| Compound | Space group | Case | Method | Remark | Result |
|---|---|---|---|---|---|
| rhombohedral CuCNSe | R3m | - | r²SCAN | - | mean atomic volume 19.5 Å^3/atom |
| BaPt2BiSb | P21/m | - | LDA | doubtful: it includes the strain energy of another functional's geometry | ΔH_f -0.68 eV atom⁻¹ |
| monoclinic Cu3Ag3Al2 | P21/m | 2/2 SL | r²SCAN | - | electronic DOS in a window of about ±0.4 eV centered on the Fermi energy 0.285 states/eV per atom |
| monoclinic MoTeSeF | P2/m | 1/1 SL | r²SCAN | - | unit cell dimension a 5.869 Å; b 3.392 Å; c 7.555 Å; β (conventional cell) 102.2 ° |